First-principles data

According to r2SCAN ΔSCF on r2SCAN+rVV10 geometries, a Mo atom (in C5MoO5; bonded to 5 C, and to Si and Ge of the surface) of reacted Mo(CO)6 (split into C5MoO5 (on Ge and Si) and CO (on Si)) on clean, dimerized Si$_{0.5}$Ge$_{0.5}$(100) with p(2x2) dimer buckling (at a coverage of 0.82/nm²) (remark: not checked against measurements; one random arrangement of the alloy; other products may be lower; less sure for a transition metal in a compound) has a Mo 3d5/2 XPS binding-energy shift relative to Mo bonded to 6 C in gas-phase molybdenum hexacarbonyl of -1.61 eV, an initial-state part of the Mo 3d5/2 shift (relative to Mo bonded to 6 C in gaseous hexacarbonylmolybdenum) of 0.27 eV and a final-state (screening) part of the Mo 3d5/2 shift (relative to Mo bonded to 6 C in gaseous hexacarbonylmolybdenum) of -1.88 eV.

According to PBEsol ΔSCF on r2SCAN+rVV10 geometries, a Mo atom (in ClMoO2; bonded to 2 O and Cl, and to N of the surface) of the adsorbed product of the step N-H* + MoO2Cl2 → N-MoO2Cl* + HCl on θ-TaN(0001), with a full layer of NH in the places of the next N (at a coverage of 1.12/nm²) (remark: not checked against measurements; an idealized termination; the program warned about the relaxation's electronic state; the slab is probably too thin, so it may be 0.4 eV off; the product may have lower forms; less sure for a transition metal in a compound) has a vacuum-referenced Mo 3d5/2 binding-energy shift (work function of the adsorbate-free surface added) vs. gas-phase MoO$_2$Cl$_2$ (Mo bonded to 2 O and 2 Cl) of -6.24 eV.

According to HSE06 ΔSCF on r2SCAN+rVV10 geometries, a Mo atom (bonded to 2 O and 2 Cl) of intact adsorbed MoO2Cl2 on p(2×2) asymmetric-dimer reconstruction of clean Si(100) (at a coverage of 0.85/nm²) (remark: not checked against measurements; at best metastable, as a reacted form is lower; less sure, as electrons probably drifted into a level that the hole pulls down; about the mean of a spin-split line; less sure for a transition metal in a compound) has a ΔBE(Mo 3d5/2) vs. Mo bonded to 2 O and 2 Cl in MoO$_2$Cl$_2$(g) of -5.27 eV.

At the HSE06 ΔSCF on r2SCAN+rVV10 geometries level, a Mo atom (bonded to 6 F, and to O of the surface) of intact adsorbed MoF6 on bare wurtzite ZnO(10-10) (coverage 0.75 per nm²) (remark: not checked against measurements; at best metastable, as a reacted form is lower; a bond of the surface opens; less sure, as electrons probably drifted into a level that the hole pulls down; less sure for a transition metal in a compound) shows a ΔBE(Mo 3d5/2) vs. gas-phase MoF$_6$ (reference Mo bonded to 6 F) of -4.49 eV.